compound & case & method & remark & result \\
\hline
CH$_{3}$O-covered Si-terminated C54-TiSi$_{2}$(111) & 1.36 nm² of surface per periodic cell & optB88-vdW//rev-vdW-DF2 & not checked against measurements; the surface itself rearranges; lies above a mixture of thinner and denser layers in rev-vdW-DF2 & Ē_f per adsorbate (θ = 4.4 nm⁻², zero of energy: CH$_{4}$(g), H$_{2}$O(g), H$_{2}$(g)) -0.10 eV \\
an adlayer of atomic H on Mo(321) & 1.11 nm² cell & optB88-vdW//rev-vdW-DF2 & - & average formation energy per adsorbate at a coverage of 0.9 nm⁻², relative to gas-phase H$_{2}$ -0.75 eV; average formation energy per adsorbate at a coverage of 2.7 nm⁻², relative to gas-phase H$_{2}$ -0.72 eV; average formation energy per adsorbate at a coverage of 5.4 nm⁻², relative to gas-phase H$_{2}$ -0.72 eV; average formation energy per adsorbate at a coverage of 8.1 nm⁻², relative to gas-phase H$_{2}$ -0.72 eV; average formation energy per adsorbate at a coverage of 10.8 nm⁻², relative to gas-phase H$_{2}$ -0.70 eV; average formation energy per adsorbate at a coverage of 13.5 nm⁻², relative to gas-phase H$_{2}$ -0.63 eV \\